Computed values

DFT-r2SCAN gives BaPtAl2 (space group R3m, No. 160) a D(E) averaged from about 0.4 eV below to about 0.4 eV above EF of 0.648 states/eV per atom.
DFT-HSE06 predicts that the point defect Vac_Rh (q = 0) (site 3 of 3) in Sc6Rh5Ge (space group Immm, No. 71) (supercell of 24 atoms) has a D(E) averaged from about 0.4 eV below to about 0.4 eV above EF of 0.395 states/eV per atom.
DFT-PBEsol predicts that the point defect Vac_Al (q = 0) (site 2 of 3) in Y2NiAl8 (space group P4/mmm, No. 123) (supercell of 33 atoms) has a D(E) averaged from about 0.4 eV below to about 0.4 eV above EF of 0.331 states/eV per atom.
r²SCAN+D3(BJ) predicts that orthorhombic SrCuO2 has a D(E) averaged from about 0.4 eV below to about 0.4 eV above EF of 0.174 states/eV per atom.
optPBE-vdW gives the point defect Va_Cs (q = 0) in Cs2NaVI6 (space group P-3m1, No. 164) (supercell of 30 atoms) a D(E) averaged from about 0.4 eV below to about 0.4 eV above EF of 0.490 states/eV per atom, a DOS spin polarization near EF of 84.89 %, a net magnetic moment of the simulation cell (spin only) of 5.001 μB and a maximum spin magnetic moment on a single atom of 1.730 μB.
HISS predicts that hexagonal Laves phase Be2Re has a D(E) averaged from about 0.4 eV below to about 0.4 eV above EF of 0.253 states/eV per atom.
HISS gives Cd substituting for Al in Zr3Ta2AlC2 (space group P3m1) (1 in 4) a D(E) averaged from about 0.4 eV below to about 0.4 eV above EF of 0.482 states/eV per atom.
DFT-PBEsol predicts that Ga substituting for Al in Sc4AlN3 (space group P63/mmc) (25% Ga) has a D(E) averaged from about 0.4 eV below to about 0.4 eV above EF of 0.272 states/eV per atom.